Calculated properties

Cd₃S₂Se (I4̄m2) by PBE0@PBE → calculated band gap 2.48 eV
WMoN (I4̄m2) by SevenNet-l3i5 (machine-learned potential) → volume 12.2 Å³/atom
3R-copper aluminum oxide, -2% isotropic strain within the (0001) plane by PET-OMat-S (machine-learned potential) → energy relative to the unstrained cell 9.033 meV/atom, mean in-plane stress, positive in tension -7.476 GPa
ordered Ta₀.₅Nb₀.₅P (Pc) by DFT (PBEsol) → shear modulus (Hill average) 123.1 GPa, Young's modulus (Hill average) 309.3 GPa, highest zone-centre vibration of the computed cell 416.4 cm⁻¹, energy of mixing from NbP and TaP in the I41md structure -1.320 meV/atom, Poisson's ratio (Hill average) 0.257, longitudinal speed of sound in a polycrystal 6.465 km/s